Computed values

pristine TiN(100), tetrakis(dimethylamido)molybdenum adsorbed on a full inhibitor layer of acetic acid (bound by AcOH → C2H3O2* + ½ H2; 5.6 per nm²), less one molecule per cell,, supercell area of 1.78 nm² by r2SCAN+rVV10 (remark: its electronic state is in doubt) => shortest distance from the molecule's H to the surface's Ti 2.44 Å, elevation of the precursor's Mo above the highest non-hydrogen atom of the undisturbed layer 1.7 Å, adsorbate net charge from Bader analysis 0.21 e
a-TiO2 slab with 4.1 surface OH per nm², tetrakis(dimethylamido)hafnium adsorbed on a full inhibitor layer of 3-hexyne (bound by hexyne + H* → C6H11*; 2.7 per nm²), less one molecule per cell,, supercell area of 1.46 nm² by r2SCAN+rVV10 (remark: it binds more strongly between the inhibitors; one patch of a glass that a learned potential made) => shortest distance from the molecule's H to the surface's Ti 2.84 Å, elevation of the precursor's Hf above the highest non-hydrogen atom of the undisturbed layer 0.6 Å, adsorbate net charge from Bader analysis 0.03 e